Computed values

We ran TPSSh on CsRb2TcO4 in I-42m and found that its calculated band gap is 1.60 eV.
When Sn₅InAg₃Au₃Pd₃ in R3 is calculated with HISS, the calculated band gap is 0.00 eV.
We ran DFT-HSE06 on NiPdPt₃Fe₅ in P4mm and found that its calculated band gap is 0.00 eV.
When Sc₃LaH₄I₈ in Imm2 is calculated with B3LYP, the calculated band gap is 3.36 eV.
When EuTl3 in Pm-3m is calculated with DFT-r2SCAN, the calculated band gap is 0.00 eV.
We ran HISS on the Ti₂Sr₃O₆(101) surface in I4/mmm (film thickness 11.5 Å) and found that its calculated band gap is 0.00 eV.
We ran DFT-PBEsol on Ga₄Ca₃Si₂ in C2/m and found that its calculated band gap is 0.00 eV.
We ran HISS on the (110) surface of Sc4RuPd3 in P4/mmm (11.3 Å film) and found that its calculated band gap is 0.00 eV.
When Ni₃Nb in Pmmn is calculated with DFT-HSE06, the calculated band gap is 0.00 eV.
We ran vdW-DF on the GaCuHfSc(110) surface in F4̄3m (film thickness 4.6 Å) and found that its calculated band gap is 0.00 eV.
When Sc₂Sb₂SeS₅ in Pm is calculated with HSE06+D3, the calculated band gap is 1.36 eV.
When the AlSr(101̄0) surface in P6₃/mmc (film thickness 7.7 Å) is calculated with DFT-HSE06, the calculated band gap is 0.00 eV.
When the PtMg₂(101) surface in I4/mcm (film thickness 14.7 Å) is calculated with DFT (LDA), the calculated band gap is 0.00 eV.
When the WZn₂MgN₄(100) surface in I4̄2m (film thickness 9.4 Å) is calculated with DFT-HSE06, the calculated band gap is 1.29 eV.
We ran DFT-HSE06 on MnCr₂V in I4/mmm and found that its calculated band gap is 0.00 eV.
In experiments on bulk CdAs2 (tetragonal, I4122), the band gap is 1.0 eV. When the CdAs₂(100) surface in P2₁/c (film thickness 9.6 Å) is calculated with DFT-PBEsol, the calculated band gap is 0.59 eV.
We ran DFT (LDA) on a (0001)-oriented slab of CuPt₂ (approx. thickness 13 Å, Pd instead of the outermost Pt) and found that its calculated band gap is 0.00 eV.
When Mo₂WS₄Te₂ in Cm is calculated with r2SCAN+D3(BJ), the calculated band gap is 0.87 eV.
We ran DFT-HSE06 on Pd₂Ca₃As₄ in C2/m and found that its calculated band gap is 0.00 eV.
We ran WC on La2Pt2Ga3Ge3 in C2 and found that its calculated band gap is 0.00 eV.
We ran DFT-HSE06 on the BiSnAg₂Au₂(100) surface in I4mm (film thickness 6.2 Å) and found that its calculated band gap is 0.00 eV.
When the PdSr₂Ba(001) surface in Cmcm (film thickness 15.5 Å) is calculated with DFT-r2SCAN, the calculated band gap is 0.00 eV.
We ran DFT-HSE06 on the Ga₂Au₃Y(100) surface in C2/m (film thickness 22.9 Å) and found that its calculated band gap is 0.00 eV.
When the (010) surface of Ti3Ru in Immm (4.4 Å film) is calculated with HSEsol, the calculated band gap is 0.00 eV.